First-principles data

hexagonal Nb2Ta2AlGa (space group P-6m2, #187), (1,1) superlattice
functional: vdW-DF-cx
density of states N(E) averaged over approximately E_F ± 0.4 eV: 0.734 states/eV per atom

hexagonal Ti2SeS (space group P-6m2, #187), (4,4) superlattice
functional: r²SCAN
density of states N(E) averaged over approximately E_F ± 0.4 eV: 0.305 states/eV per atom

tetragonal FeCoNi2 (space group P4/mmm, #123)
functional: MACE-MPA-0 (machine-learned potential)
B_0: 199 GPa

monoclinic Zr2PtCo3Si2Ge2 (space group Pm, #6), (2,2) superlattice
functional: HSE06
density of states N(E) averaged over approximately E_F ± 0.4 eV: 0.308 states/eV per atom

orthorhombic MgRuZn (space group Amm2, #38)
functional: PET-OMat-S (machine-learned potential)
Hill shear modulus: 44.45 GPa
aggregate Young's modulus Y (VRH): 119.3 GPa
max. Γ phonon freq. (computed cell): 308.2 cm⁻¹
VRH Poisson's ratio: 0.342
longitudinal sound velocity v_l (polycrystalline): 5.146 km s⁻¹
transverse sound velocity v_t of the polycrystalline aggregate: 2.521 km s⁻¹

tetragonal NbPd4 (space group I4/m, #87)
functional: HSE06
density of states N(E) averaged over approximately E_F ± 0.4 eV: 0.524 states/eV per atom

cubic Mn2VSi (space group F-43m, #216)
functional: GGA-PBEsol
remark: doubtful
cell parameter a: 5.671 Å
mass per unit volume: 6.880 g/cm^3
average nearest-neighbour interatomic distance: 2.456 Å
average nearest-neighbor distance around Mn (CN = 8): 2.456 Å

α-Ta2C (space group P-3m1)
functional: rVV10
calculated VBM–CBM gap: 0.00 eV
measured: band gap = 0 eV (a metal, no gap)

InIr5 (space group P-3m1)
functional: r²SCAN
mass per unit volume: 19.72 g/cm^3
average nearest-neighbour interatomic distance: 2.730 Å
cell parameter a: 2.792 Å
c lattice constant: 13.42 Å
average nearest-neighbor distance around Ir (CN = 12): 2.767 Å

orthorhombic MgIrRuCoC (space group Pmm2, #25), (4,4) superlattice
functional: HSE06
calculated VBM–CBM gap: 0.00 eV

orthorhombic SiGe3C (space group Imm2, #44)
functional: r2SCAN-L
calculated VBM–CBM gap: 0.00 eV

cubic NaCaSb (space group F-43m, #216)
functional: vdW-DF
remark: doubtful: it includes the strain energy of another functional's geometry
E_f: -0.87 eV/atom